First-principles data

PBEsol run on Pt5 Ru1 Zn4 (P4/mmm) finished: heat of formation = -0.30 eV per atom
PBEsol run on MgCuSSe (R3m) finished: heat of formation = -0.64 eV per atom
PBEsol run on Cu7Sb (Fm-3m) finished: heat of formation = 0.07 eV per atom
r²SCAN+D4 run on C2 Hg1 N2 S2 (C2/m) finished: heat of formation = 0.21 eV per atom [experimental value: formation enthalpy = 48 kcal/mol (thiocyanate, single crystal)]